First-principles data

Compound; Space group; Case; Method; E_form [eV]
BiInN2Sc4; P-6m2; neutral Bi monovacancy, 32-atom host supercell, chemical potentials taken from the elemental phases; PET-MAD-S 1.6 (machine-learned potential); 1.3